DFT results

| formula | space group | functional | direct absorption onset at α = 1 μm⁻¹ [eV] | calculated absorption edge offset above E<sub>g</sub> [eV] | direct absorption onset at α = 10 μm⁻¹ [eV] | direct absorption coefficient at 589 nm [per μm] | ideal solar cell efficiency η (thickness L = 0.5 μm, direct absorption) [%] |
|---|---|---|---|---|---|---|---|
| AgMn(SeO<sub>4</sub>)<sub>2</sub> | P-1 | r2SCAN shifted to the HSE06 gap | 3.81 | 0.80 | 4.45 | 0.00 | 1.0 |
| KAgAl<sub>2</sub>Cl<sub>8</sub> | R-3 | r2SCAN+rVV10 shifted to the HSE06 gap | 6.19 | 0.84 | 7.14 | 0.00 | 0.0 |
| BaBe<sub>2</sub>CoF<sub>8</sub> | C2/m | r2SCAN+U shifted to the HSE06 gap | 7.50 | 2.29 | 9.29 | 0.00 | 0.0 |
| thortveitite-type Mg<sub>2</sub>As<sub>2</sub>O<sub>7</sub> | C2/m | r2SCAN shifted to the HSE06 gap | 5.58 | 0.06 | 6.71 | 0.00 | 0.0 |
| C<sub>5</sub>H<sub>6</sub>N<sub>4</sub> | P-1 | r2SCAN+rVV10 shifted to the HSE06 gap | 4.11 | 0.11 | 4.21 | 0.00 | 0.0 |
| Sr2CoWO6 | P21/c | r2SCAN+U shifted to the HSE06 gap | 3.65 | 0.30 | 4.10 | 0.00 | 0.7 |
| Cs<sub>2</sub>NaAlBr<sub>6</sub> | P-3m1 | r2SCAN+rVV10 shifted to the HSE06 gap | 4.75 | 0.32 | 5.74 | 0.00 | 0.0 |
| Ac<sub>2</sub>SeS<sub>2</sub> | P-3m1 | r2SCAN+rVV10 shifted to the HSE06 gap | 3.66 | 0.42 | 4.02 | 0.00 | 0.6 |
| Li<sub>2</sub>CoSnS<sub>4</sub> | Pc | r2SCAN shifted to the HSE06 gap | 3.23 | 0.20 | 3.50 | 0.00 | 2.4 |
| HfSn2F8 | C2/m | r2SCAN+rVV10 shifted to the HSE06 gap | 5.38 | 0.33 | 5.39 | 0.00 | 0.0 |
| CaZrCl6 | C2/m | r2SCAN+rVV10 shifted to the HSE06 gap | 4.82 | 0.23 | 5.06 | 0.00 | 0.0 |
| Yb<sub>2</sub>Te<sub>2</sub>S<sub>2</sub>O<sub>13</sub> | P-1 | r2SCAN shifted to the HSE06 gap | 4.30 | 0.00 | 7.84 | 0.00 | 0.0 |